DFT results

Formula, System, Method, Remark, Result
dissociation of adsorbed (CH3)2NNH2 to adsorbed N(CH3)2 and NH2 on the Mo(110) surface with NH preadsorbed at a coverage of 10.7 nm⁻², 1.12 nm² surface supercell, harmonic transition-state theory on rev-vdW-DF2, "this method missed its lab check on clean surfaces' barriers; may be too fast, as any rise to the separated fragments isn't counted; further bonds break past the saddle", log10 of the forward rate constant in s⁻¹ at 200 °C 5.4; log10 of the forward rate constant in s⁻¹ at 300 °C 6.6; log10 of the forward rate constant in s⁻¹ at 400 °C 7.4
"step in which adsorbed cyclo[CH(SiI)CHCHCHCH] gives up I to the Si/Ti-terminated TiSi2(131) surface of the C54 phase (axes a < b < c), leaving cyclo[CH(Si)CHCHCHCH]*", -, harmonic transition-state theory on RPBE//rev-vdW-DF2, -, log10 of the forward rate constant in s⁻¹ at 200 °C 8.6; log10 of the forward rate constant in s⁻¹ at 300 °C 9.2; log10 of the forward rate constant in s⁻¹ at 400 °C 9.7; log10 of the reverse reaction rate per site in s⁻¹ at unit coverages and 300 °C -1.9
reaction AlH3(N(CH3)3)* → AlH2(N(CH3)3)* + H* on Ru(0001) precovered with 3.1 Me-amd per nm², "1.59 nm² cell, Me-amd: N,N'-dimethylacetamidinate", harmonic transition-state theory on r2SCAN+rVV10//rev-vdW-DF2, "the same calculation in rev-vdW-DF2 missed its lab check on clean surfaces' barriers; may be too fast, as any rise to the separated fragments isn't counted", log10 of the forward rate constant in s⁻¹ at 200 °C 11.9; log10 of the forward rate constant in s⁻¹ at 300 °C 12.2; log10 of the forward rate constant in s⁻¹ at 400 °C 12.5; log10 of the unblocked reaction probability per gas-surface encounter at 300 °C (no blocking by the layer) 0.0
formation of surface-bound C6H6 and O from adsorbed cyclo[CH(O)CHCHCHCHCH] on Rh(100), -, harmonic transition-state theory on r2SCAN+rVV10//rev-vdW-DF2, the same calculation in rev-vdW-DF2 missed its lab check on barriers, log10 of the forward rate constant in s⁻¹ at 200 °C 8.6; log10 of the forward rate constant in s⁻¹ at 300 °C 9.4; log10 of the forward rate constant in s⁻¹ at 400 °C 10.0; log10 of the reverse reaction rate per site in s⁻¹ at unit coverages and 300 °C -2.6
the reaction CH2CCH* → CH2* + CHC* on Al-terminated NiAl(100), -, harmonic transition-state theory on r2SCAN+rVV10//rev-vdW-DF2, the same calculation in rev-vdW-DF2 missed its lab check on barriers, log10 of the forward rate constant in s⁻¹ at 200 °C -7.7; log10 of the forward rate constant in s⁻¹ at 300 °C -4.0; log10 of the forward rate constant in s⁻¹ at 400 °C -1.4; log10 of the reverse reaction rate per site in s⁻¹ at unit coverages and 300 °C -2.3
MoBr4* + Si* → MoBr3* + SiBr* on Si-terminated tetragonal MoSi2(112) with a Si precoverage of 16.9 per nm², 1.24 nm² surface supercell, harmonic transition-state theory on r2SCAN+rVV10//rev-vdW-DF2, "the same calculation in rev-vdW-DF2 missed its lab check on clean surfaces' barriers; the surface itself rearranges; the layer rearranges into a lower form than its reference; an adsorbed state may be short-lived; the layer has a lower arrangement that the search missed; may be too fast, as any rise to the separated fragments isn't counted", "log10 of the forward rate constant in s⁻¹ at 200 °C, per site at unit coverages 9.2; log10 of the forward rate constant in s⁻¹ at 300 °C, per site at unit coverages 9.8; log10 of the forward rate constant in s⁻¹ at 400 °C, per site at unit coverages 10.2"
reaction Co(EtCp)2* → Co(cyclo[C(CHCH3)CHCHCHCH])(EtCp)* + H* on Si-terminated CoSi2(111) precovered with 6.1 Co per nm², 1.49 nm² surface supercell, harmonic transition-state theory on optB88-vdW//rev-vdW-DF2, "the same calculation in rev-vdW-DF2 missed its lab check on clean surfaces' barriers; may be too fast, as any rise to the separated fragments isn't counted", log10 of the forward rate constant in s⁻¹ at 200 °C 8.6; log10 of the forward rate constant in s⁻¹ at 300 °C 9.4; log10 of the forward rate constant in s⁻¹ at 400 °C 9.9; reactive sticking coefficient at 300 °C (log10) 0.0
the reaction OCCH2CO* → CH2CO* + CO* on Ir(100), -, harmonic transition-state theory on r2SCAN+rVV10//rev-vdW-DF2, the same calculation in rev-vdW-DF2 missed its lab check on barriers, log10 of the forward rate constant in s⁻¹ at 200 °C 7.5; log10 of the forward rate constant in s⁻¹ at 300 °C 8.7; log10 of the forward rate constant in s⁻¹ at 400 °C 9.5; log10 of the reverse reaction rate per site in s⁻¹ at unit coverages and 300 °C -3.5
CH3CC* → CH2CC* + H* on the Al-terminated D0₂₃ ZrAl3(110) surface, -, harmonic transition-state theory on rev-vdW-DF2, this method missed its lab check on barriers, log10 of the forward rate constant in s⁻¹ at 200 °C 2.5; log10 of the forward rate constant in s⁻¹ at 300 °C 4.2; log10 of the forward rate constant in s⁻¹ at 400 °C 5.5; log10 of the reverse reaction rate per site in s⁻¹ at unit coverages and 300 °C 4.1
reaction SiCH3* → CH3* + Si* on Si-terminated IrSi(011) (axes b < a < c) precovered with 12.7 Si per nm², 1.57 nm² surface supercell, harmonic transition-state theory on RPBE//rev-vdW-DF2, the surface itself rearranges, log10 of the forward rate constant in s⁻¹ at 200 °C -4.4; log10 of the forward rate constant in s⁻¹ at 300 °C -1.4; log10 of the forward rate constant in s⁻¹ at 400 °C 0.8; log10 of the reverse reaction rate per site in s⁻¹ at unit coverages and 300 °C -4.4
Al(C2H5)2* + CuCl* → Al(C2H5)2Cl* + Cu* over the Al/Cu-terminated (101) face of theta-CuAl2, -, harmonic transition-state theory on rev-vdW-DF2, "this method missed its lab check on barriers; the saddle is only one stage's, and another may be higher; DFT didn't follow the whole path", "log10 of the forward rate constant in s⁻¹ at 200 °C, per site at unit coverages 11.8; log10 of the forward rate constant in s⁻¹ at 300 °C, per site at unit coverages 11.8; log10 of the forward rate constant in s⁻¹ at 400 °C, per site at unit coverages 11.8; log10 of the reverse reaction rate per site in s⁻¹ at unit coverages and 300 °C 9.5"
the reaction Si2Cl6* → SiCl2SiCl3* + Cl* on Si-terminated PtSi(011) (axes b < a < c) precovered with 15.8 Si per nm², 1.58 nm² cell, harmonic transition-state theory on r2SCAN+rVV10//rev-vdW-DF2, "the same calculation in rev-vdW-DF2 missed its lab check on clean surfaces' barriers; the search may have missed a lower arrangement of the layer; DFT didn't follow the whole path; may be too fast, as any rise to the separated fragments isn't counted", log10 of the forward rate constant in s⁻¹ at 200 °C 6.2; log10 of the forward rate constant in s⁻¹ at 300 °C 7.3; log10 of the forward rate constant in s⁻¹ at 400 °C 8.0; reactive sticking coefficient at 300 °C (log10) -4.9
fragmentation of surface-bound SiH3CH3 into surface-bound CH3 and SiH3 on NiSi(111) with Ni/Si termination and a pre-existing Si adlayer of 2.6 atoms nm⁻², 1.16 nm² surface supercell, harmonic transition-state theory on RPBE//rev-vdW-DF2, "the reactant is unbound in this method, so this means little", log10 of the forward rate constant in s⁻¹ at 200 °C -9.0; log10 of the forward rate constant in s⁻¹ at 300 °C -5.7; log10 of the forward rate constant in s⁻¹ at 400 °C -3.4
reaction Si(CH3)3(OCH(CH2N(CH3)2)(CH3))* → Si(CH3)2(OCH(CH2N(CH3)2)(CH3))* + CH3* on Ni(111), -, harmonic transition-state theory on rev-vdW-DF2, this method missed its lab check on barriers, log10 of the forward rate constant in s⁻¹ at 200 °C -6.7; log10 of the forward rate constant in s⁻¹ at 300 °C -3.5; log10 of the forward rate constant in s⁻¹ at 400 °C -1.2; log10 of the reverse reaction rate per site in s⁻¹ at unit coverages and 300 °C -7.1; reactive sticking coefficient at 300 °C (log10) -10.4
dissociation step *Al(CH3)Cl → *AlCl + *CH3 on the (110) facet of RuAl terminated by both Al and Ru, -, harmonic transition-state theory on RPBE//rev-vdW-DF2, -, log10 of the forward rate constant in s⁻¹ at 200 °C 9.6; log10 of the forward rate constant in s⁻¹ at 300 °C 9.9; log10 of the forward rate constant in s⁻¹ at 400 °C 10.2; log10 of the reverse reaction rate per site in s⁻¹ at unit coverages and 300 °C 10.8
decomposition of Si2H6* to SiH3SiH2* + H* on Co/Si-terminated CoSi(100) preloaded with 1.9 (Cp)/nm², 1.56 nm² surface supercell, harmonic transition-state theory on rev-vdW-DF2, this method missed its lab check on clean surfaces' barriers; it may split as it lands, log10 of the forward rate constant in s⁻¹ at 200 °C 11.5; log10 of the forward rate constant in s⁻¹ at 300 °C 11.8; log10 of the forward rate constant in s⁻¹ at 400 °C 12.0
the reaction SiH2I2* → SiHI2* + H* on Si-terminated NiSi2(111) precovered with 15.6 Ni per nm², 1.15 nm² cell, harmonic transition-state theory on optB88-vdW//rev-vdW-DF2, the same calculation in rev-vdW-DF2 missed its lab check on clean surfaces' barriers; an adsorbed state may be short-lived; it may split as it lands, log10 of the forward rate constant in s⁻¹ at 200 °C 11.8; log10 of the forward rate constant in s⁻¹ at 300 °C 12.1; log10 of the forward rate constant in s⁻¹ at 400 °C 12.2
reaction Hf(cyclo[CCHCHCHCH])(NH)* → Hf(NH)* + cyclo[CCHCHCHCH]* on Hf/N-terminated HfN(100), -, harmonic transition-state theory on optB88-vdW//rev-vdW-DF2, the same calculation in rev-vdW-DF2 missed its lab check on barriers; a much lower path may exist; DFT didn't follow the whole path; the saddle is mainly another motion than the bond's breaking, log10 of the forward rate constant in s⁻¹ at 200 °C -9.0; log10 of the forward rate constant in s⁻¹ at 300 °C -5.3; log10 of the forward rate constant in s⁻¹ at 400 °C -2.6; log10 of the reverse reaction rate per site in s⁻¹ at unit coverages and 300 °C 5.4
reaction Cu(hfac)(vtms)* + H* → Cu(vtms)* + Hhfac* on Cu(111), "Hhfac: hexafluoroacetylacetone (enol), hfac: hexafluoroacetylacetonate, vtms: vinyltrimethylsilane, SiC5H12", harmonic transition-state theory on rev-vdW-DF2, "this method missed its lab check on barriers; the saddle is only one stage's, and another may be higher; DFT didn't follow the whole path", "log10 of the forward rate constant in s⁻¹ at 200 °C, per site at unit coverages 4.7; log10 of the forward rate constant in s⁻¹ at 300 °C, per site at unit coverages 6.2; log10 of the forward rate constant in s⁻¹ at 400 °C, per site at unit coverages 7.3; log10 of the reverse reaction rate per site in s⁻¹ at unit coverages and 300 °C 9.9"